Simulation summary

- Ti (P63/mmc), (11-29) surface, unreconstructed, vicinal to (0001): LDA on rescaled PBEsol geometries (remark: not checked against measurements) WF 3.92 eV; vs experimental value: Ti (hcp, P63/mmc): work function = 4.33 eV
- cobalt (Co) (P63/mmc, no. 194), (20-23) slab, unreconstructed, terrace ending in a close pair of planes, vicinal to (10-11), second lowest-energy edge termination in PBEsol, whose least coordinated atom is Co with 7 neighbours: DFT (PBEsol) (remark: not checked against measurements) WF 4.77 eV; vs experimental value: Co (phase not stated): work function = 5 eV (typical literature value)